Simulation summary

crystal; symmetry; case; functional; remark; result
Sn₇Fe₅; I4mm; -; MACE-MPA-0 (machine-learned potential); -; ΔEf 0.04 eV/atom
NbNiO₃; R3̄c; -; PET-OMat-S (machine-learned potential); without LO-TO splitting; ω_max(Γ) 743 1/cm
NbLiTe₂; P6₃/mmc; -; r2SCAN meta-GGA; -; "elastic stiffness constant C13 31.11 GPa; elastic stiffness constant C33 78.91 GPa; elastic stiffness constant C44 33.86 GPa; ν_VRH 0.230; polycrystalline longitudinal elastic wave velocity vl 3.969 km s⁻¹; speed of sound (shear waves, polycrystal) 2.350 km s⁻¹"
Sn₈PdAgLa₄; Cm; -; r2SCAN meta-GGA; -; "ρ 7.348 g cm⁻³; ⟨dNN⟩ 2.897 Å; cell parameter a 9.089 Å; cell length b 9.025 Å; lattice parameter c 9.743 Å; angle between the a and c axes of the conventional cell 103.5 deg"
Fe₂YGe₂; I4/mmm; +2.25% biaxial strain in the (001) plane, other dimensions held; DFT (PBEsol); doubtful; "spin polarisation of the electronic states near the Fermi level -40.13 %; spin-orbit-induced magnetic anisotropy energy (positive for an easy axis) -0.038 meV atom⁻¹; Ku -0.372 MJ/m³"
Ag4SiGeS6; P1; -; r2SCAN meta-GGA; -; electron effective mass 0.21 m₀
KSbI₄; C2/m; -; r²SCAN+D3(BJ); -; "mh* (harmonic average over directions) 0.639 m₀; VRH shear modulus G 6.41 GPa; Hill-averaged Young's modulus 16.23 GPa; ν_VRH 0.265"
HgAsSb; P3m1; -1% biaxial strain in the (0001) plane; r2SCAN meta-GGA; -; "total energy per atom referenced to zero strain 0.319 meV atom⁻¹; avg. in-plane stress (+ = tension) -0.291 GPa"
PbMg₂Cl₆; P3̄1m; -1.5% biaxial strain in the (0001) plane; TM; -; cell volume per atom 24.4 Å³ per atom
In2Al5GaTe4S4; Cm; -; r²SCAN+D3(BJ); -; cell volume per atom 27.0 Å³ per atom
C₄H₆N₄O₃S₂; P1̄; -; HISS; -; electron effective mass 2.68 m₀
HfMo3Ti2N6; P3m1; -; r2SCAN meta-GGA; -; D(E) averaged from about 0.4 eV below to about 0.4 eV above EF 0.416 states/eV per atom